DFT results

* Mg at the Σ11 (113)[1-10] STGB in fcc Cu, substitutional solute on the Cu site, 1.18 atoms nm⁻²: r2SCAN shortest Mg-Cu distance 2.59 Å, Bader charge of the Mg solute 1.59 e, expansion normal to the boundary, relative to the clean one 0.05 Å